Calculated properties

InPbSb (Cm) | PET-MAD-S 1.6 (machine-learned potential) | shear modulus (VRH average): 14.17 GPa | VRH-averaged elastic modulus E: 37.65 GPa | highest Γ-point phonon frequency of the simulation cell: 117.8 cm⁻¹ | Voigt-Reuss-Hill Poisson ratio ν_VRH: 0.329 | polycrystalline longitudinal sound velocity: 2.597 km s⁻¹ | isotropic aggregate VS: 1.312 km s⁻¹
FePb4 (P4/mcc), lattice parameters set to FeSn4 values | DFT-HSE06 (remark: doubtful) | shear modulus (VRH average): 14.54 GPa | VRH-averaged elastic modulus E: 41.73 GPa | elastic constant C11: 210.0 GPa | elastic constant C12: 104.7 GPa | elastic constant C13: 67.50 GPa | elastic constant C33: 122.0 GPa
Zr3NbTa6Si8 (P1) | MACE-MPA-0 (machine-learned potential) | shear modulus (VRH average): 107.6 GPa | VRH-averaged elastic modulus E: 272.3 GPa | Voigt-Reuss-Hill Poisson ratio ν_VRH: 0.265 | polycrystalline longitudinal sound velocity: 6.007 km s⁻¹ | isotropic aggregate VS: 3.394 km s⁻¹ | Debye temperature derived from elastic moduli: 440.9 K
AuCuSb (P213) | PET-MAD-S 1.6 (machine-learned potential) | shear modulus (VRH average): 18.12 GPa | VRH-averaged elastic modulus E: 51.27 GPa | elastic constant C11: 121.4 GPa | elastic constant C12: 89.47 GPa | elastic constant C44: 19.71 GPa | Voigt-Reuss-Hill Poisson ratio ν_VRH: 0.415